Simulation summary

Within r2SCAN+rVV10, WF6 on bare low-quartz SiO2(0001) with siloxane bridges (molecular adsorption, coverage 0.70 nm⁻²) (remark: not checked against measurements) is found to have an adsorption energy, negative when adsorption is favourable of -0.29 eV.
Within r2SCAN+rVV10, C2H6 on fluorinated monoclinic HfO2(-111) with 18.3 F/nm² (molecular adsorption, coverage 0.76 nm⁻²) (remark: not checked against measurements; the surface is metastable, as it has a lower form) is found to have an adsorption energy, negative when adsorption is favourable of -0.27 eV.
Within HSE06-D3//r2SCAN+rVV10, acetic acid adsorbed on Si(100)-(2×1), with one OH and one H on each dimer, and every OH on the same side of the row (molecular adsorption, coverage 0.85 nm⁻²) (remark: not checked against measurements; at best metastable, as a reacted form is lower in r2SCAN+rVV10) is found to have an adsorption energy, negative when adsorption is favourable of -0.78 eV.
Within HSE06-D3//r2SCAN+rVV10, PH3 on hydroxylated β-Ga2O3(010) with 5.8 μ1-OH and 5.8 bridging OH per nm² (molecular adsorption, coverage 0.73 nm⁻²) (remark: not checked against measurements) is found to have an adsorption energy, negative when adsorption is favourable of -0.50 eV.
SiMe3Cl adsorbed on bare β-Si3N4(0001) (molecular adsorption, coverage 0.67 nm⁻²) was studied in RPA@PBEsol//r2SCAN+rVV10 (remark: not checked against measurements; the surface is metastable, as it has a lower form; at best metastable, as a reacted form is lower in r2SCAN+rVV10), where its adsorption energy, negative when adsorption is favourable equals -1.00 eV.
Within r2SCAN+rVV10, AlMe2(OiPr) adsorbed on bare C54-TiSi2(001) (molecular adsorption, coverage 0.64 nm⁻²) (remark: not checked against measurements; the thin slab distorts; counts from the monomer, though the vapour can be largely dimers; the surface is metastable, as it has a lower form; a bond of the surface opens) is found to have an adsorption energy, negative when adsorption is favourable of -2.68 eV.
AlMe2(OiPr) adsorbed on bare anatase TiO2(101) (coverage 0.86 per nm², intact) was studied in HSE06-D3//r2SCAN+rVV10 (remark: not checked against measurements; counts from the monomer, though the vapour can be largely dimers), where its adsorption energy, negative when adsorption is favourable equals -2.74 eV.
N2 adsorbed on amorphous Al2O3 with 7.2 F per nm² (coverage 0.90 per nm², intact) was studied in ωB97M-V//r2SCAN+rVV10 (remark: not checked against measurements; one small patch, and a learned potential made the glass; the surface is metastable, as it has a lower form), where its adsorption energy, negative when adsorption is favourable equals -0.37 eV.